We ran GGA-PBEsol on the (1 1 0) face of orthorhombic Ni2CuAl in Pmmm, No. 47 (10.3 Å thick layer) and found that its E_vac − EF is 4.9 eV. When the (101) surface of Ti5ZnSb2 in I4/mcm (9.2 Å film) is calculated with r2SCAN+SOC, the N(E) within ~0.2 eV of EF is 1.037 states/eV per atom.